According to PBEsol, Ba incorporated on the La sublattice (site 1 of 2) in In₁₂La₃Mg (space group P4/mmm, No. 123) (1 of 6 replaced) has a DOS within ~0.4 eV of EF of 0.457 states/eV per atom. According to r²SCAN-L, the (110) surface of Pd3Se (space group Cmcm) (13.6 Å film) has a work function of 4.77 eV. According to HSEsol, Al substituting for Si in LaMo2Si2C (space group P4/mmm) (1 in 8) has a DOS within ~0.4 eV of EF of 0.339 states/eV per atom. At the HSE06 level, substitutional Ag in body-centered cubic Mo (1 of 32 replaced) (remark: doubtful) shows a substitution energy E_sub of 2.07 eV. According to MGGAC, Si incorporated on the P sublattice in NiAs-type AlP (4.17% Si doping) has a DOS within ~0.4 eV of EF of 0.126 states/eV per atom. At the mBEEF level, a neutral vacant Cu site in CuNiCo₄ (space group P6̄, No. 174) (calculated in a cell of 36 atoms) (remark: doubtful) shows a net magnetic moment of the simulation cell (spin only) of 48.67 μ_B. At the HISS level, Bi incorporated on the Ti sublattice (11-fold site) in SnTi₂ (space group P6₃/mmc, No. 194) (1 of 24 replaced) shows a DOS within ~0.4 eV of EF of 0.445 states/eV per atom. According to r²SCAN+SOC, Ti incorporated on the Sc sublattice (site 2 of 3) in Au₄PtSc₅ (space group P4/mmm, No. 123) (1 of 20 replaced) has a DOS within ~0.4 eV of EF of 0.722 states/eV per atom. According to PET-OMat-S (machine-learned potential), Nb incorporated on the vanadium sublattice (8-fold site) in Mn₄V₃Si (space group R3̄m, No. 166) (1 of 12 replaced) has a substitution energy E_sub of 0.84 eV. According to PBEsol, Bi₂C₃N₆ (space group R3̄c, No. 167) has a calculated band gap of 1.91 eV. At the r2SCAN level, a neutral Se vacancy (next to 1 Sn and 2 Ta) in TaSn3S4Se4 (space group P2/m) (24-atom cell, from the pure elements) (remark: doubtful: it includes the strain energy of another functional's geometry) shows a formation energy E_f of 1.64 eV. At the r2SCAN level, AgPdF₄ (space group C2/m, No. 12) (remark: doubtful: it includes the strain energy of another functional's geometry) shows an E_form of -1.39 eV per atom. According to HSE06, the (100) surface of NiIn3 (space group P42/mnm) (10.1 Å film) has a DOS within ~0.2 eV of EF of 0.417 states/eV per atom. At the r2SCAN level, a neutral vacant Ag site (4-fold site) in Al₂Ag₂Ba (space group P4/nmm, No. 129) (30-atom host supercell, chemical potentials taken from the elemental phases) shows a formation energy E_f of 0.26 eV. At the HSE06 level, SrMgIn3 (space group F222) shows a DOS within ~0.4 eV of EF of 0.235 states/eV per atom, a G_VRH of 28.43 GPa, a VRH-averaged elastic modulus E of 69.03 GPa, a ν_VRH of 0.214, a polycrystalline P-wave velocity of 3.808 km s⁻¹ and a S-wave velocity of the polycrystalline material of 2.297 km s⁻¹. At the r2SCAN level, Hf incorporated on the Ti sublattice in TiSiC₂ (space group Pmc2₁, No. 26) (1 of 8 replaced) shows a lattice constant a of 3.244 angstrom, a b-axis length of 5.902 angstrom, a c of 4.850 angstrom, a ⟨dNN⟩ (dopant site, 5-fold coordination) of 2.257 angstrom and a volumetric strain based on volume per atom of 1.499 %. At the r2SCAN level, Re incorporated on the Mn sublattice in RuMnNbTi (space group P4mm, No. 99) (1 of 8 replaced) shows a DOS within ~0.4 eV of EF of 0.321 states/eV per atom. According to LDA, ordered CuI₀.₂₅Cl₀.₇₅ (space group P4̄3m, No. 215) has a directionally averaged hole effective mass (harmonic mean) of 0.692 m_e, a G_VRH of 11.09 GPa, a VRH-averaged elastic modulus E of 31.43 GPa, a max. Γ phonon freq. (computed cell) of 257.4 cm⁻¹, an E_mix (ref. CuI and CuCl, both F4̄3m) of 18.70 meV per atom and a ν_VRH of 0.417. According to HSE06, Zr2Ru3NiSi3 (space group Amm2) has an E_form of -0.82 eV per atom. At the PET-OMat-S (machine-learned potential) level, a neutral W-on-Ta antisite defect in AlW₆Ta (space group P4/mmm, No. 123) (32-atom host supercell, chemical potentials taken from the elemental phases) shows a formation energy E_f of 0.17 eV. According to PBE0, Ba₂TeS₄ (space group P2₁/m, No. 11) has a calculated widest gap in the density of states around EF of 2.909 eV and a calculated energy gap between occupied and unoccupied states of 2.909 eV. At the r2SCAN level, Si incorporated on the O sublattice (next to 1 Sn) in K2NiF4-type SnBa₂O₄ (1 of 20 replaced) shows a substitution energy E_sub of 8.12 eV. According to SevenNet-l3i5 (machine-learned potential), ordered Cd₀.₅Hg₀.₅O (space group R3̄m, No. 166) has an E_form of -0.69 eV per atom. According to HSE06, the (10-10) surface of Sc6Zr2Ag (space group P-62m) (21.8 Å film) has a work function of 3.60 eV.